Calculated properties

Within LDA, t-phase (P42/nmc) HfO2 with W dopants on 6.25% and compensating vacancies on 3.12% of the cation sublattice (unstressed, disorder represented by a single Hf29W2O64 quasirandom cell) (remark: not checked against measurements; the tetragonal cell is distorted, and is tetragonal only on average) is found to have a pseudocubic short-axis length of 5.012 Å, a middle pseudocubic lattice parameter of 5.026 Å and a pseudocubic long-axis length of 5.148 Å.
Within LAK on r2SCAN geometries, a Zn atom (bonded to 4 O; 3.56 Å from the defect) at an O vacancy holding one H (charge -1; as H on metal; the missing O was bonded to 1 In, 1 Ga and 1 Zn; nearest metals Ga at 2.0 Å, In at 2.1 Å, Zn at 2.4 Å, In at 3.2 Å and Zn at 3.5 Å) in amorphous mixed oxide of indium, gallium and zinc in the atomic proportions 1:1:4 (remark: such values missed their lab check; a learned potential made the glass; it may ionize in a larger cell; metals trap two of the electrons, and in HSE06 such forms are almost never as stable as charge +1) is found to have a ⁶⁷Zn quadrupole coupling C_Q (eQV_zz/h) of 29.2 MHz.